Calculated properties

crystal & space group & case & theory & remark & result \\
\hline
amorphous In-Ga-Zn oxide (In:Ga:Zn = 2:1:1) & - & O atom (bonded to 1 In, 2 Ga and 1 Zn; 3.55 Å from the defect) at interstitial H (charge -1; as a hydroxyl; nearest metals In at 2.5 Å, Zn at 2.6 Å, Ga at 2.6 Å, In at 2.6 Å and In at 3.0 Å) & r2SCAN & not checked against measurements; a learned potential made the glass; it may ionize in a larger cell; metals trap two of the electrons, and in HSE06 such forms are almost never as stable as charge +1; includes a lasting rearrangement of the glass; without the cell's charged background, about 0.2 eV higher per unit of positive charge; with the core hole its sign may differ & O 1s XPS binding energy shift (initial-state approximation) referenced to the mean of all O sites in the defect-free film 0.28 eV; O 1s BE shift (initial state only, same atom, defective minus pristine) -0.41 eV \\
β-trisilicon tetranitride & - & titanium-magnesium pair (Ti_Si–Mg_Si), charge state -2, C1 symmetry & r2SCAN & - & average distance between the defect Mg atom and 4 neighboring N atoms 1.944 Å; net spin magnetic moment 0 μB \\
indium gallium zinc oxide & P2/m, monoclinic & vacancy-hafnium pair (V_In–Hf_In), Ga and Zn ordered in rows, charge -1, spin 1/2, on the In site with 6 O at a mean 2.19 Å and the In site with 6 O at a mean 2.19 Å, about C1 symmetry, nucleus: Zn with 5 O at 1.97 to 2.20 Å, 2.02 Å from the atom with the most spin & HSE06 & - & C_Q(⁶⁷Zn) -7.84 MHz; asymmetry parameter of the electric-field-gradient (EFG) tensor 0.55; N↑ − N↓ in the atom's Voronoi cell 0.007 electrons; s-orbital spin population in the atom's PAW sphere -0.004 electrons; N_p↑ − N_p↓ in the atom's PAW sphere -0.004 electrons; d-orbital spin population in the atom's PAW sphere 0.014 electrons \\
Cu(111) (clean surface) & - & reaction [C2H5O]* + Hf(OtBu)4 → OtBu* + [C2H5O]Hf(OtBu)3 (Hf(OtBu)4 = tetrakis(tert-butoxo)hafnium) at a full inhibitor layer of ethanol (bound by EtOH → C2H5O* + ½ H2; 4.7 per nm²), 1.48 nm² supercell & rev-vdW-DF2//r2SCAN+rVV10 & not checked against measurements; a surface atom is drawn up, over an unknown barrier & overall reaction energy, separated reactants to separated products 1.20 eV \\
a-SiO2 with an OH site density of 4.1 sites/nm² & - & dichlorobis(cyclopentadienyl)hafnium adsorbed on a full inhibitor layer of (dimethylamino)trimethylsilane (bound by SiMe3(NMe2) + H* → SiC3H9* + C2H7N; 2.8 per nm²), 1.45 nm² supercell & optB88-vdW//r2SCAN+rVV10 & not checked against measurements; one patch of a glass that a learned potential made; the slab has a lower form & E_ads of the molecule (negative = bound) -0.85 eV \\
AlN (wurtzite), B content 16.7% of cation sites & - & biaxially strained (-1%) (0001) film, single Al40B8N48 SQS, coherent polarization reversal through the layered hexagonal phase & PBEsol & - & P_s = ΔP/2 along the c axis 147.1 μC/cm² \\
monoclinic As2Se3 & P21/c & Al on As's site, on the 4e site with 3 Se neighbours at a mean 2.42 Å, in the growth that favours it most, with chemical potentials relative to the elements of -2.13 eV for Al and 0 eV for As & r2SCAN+rVV10 with HSE06 band edges & a lower state may be missing; not checked against measurements & ΔE_f(q = -1) with the Fermi energy at the VBM 2.87 eV; ΔE_f(q = -2) with the Fermi energy at the VBM 4.38 eV \\
the reaction Mo(CO)6* → Mo(CO)5* + CO* on Mo(110) precovered with 9.1 CO per nm² & - & 1.75 nm² cell & rev-vdW-DF2 & this method missed its lab check on clean surfaces' barriers & activation energy from the adsorbed reactant 0.70 eV; E_TS relative to the gas-phase reactant -1.87 eV; ΔE_a,app (covered − clean), with gas-phase reference states 2.74 eV \\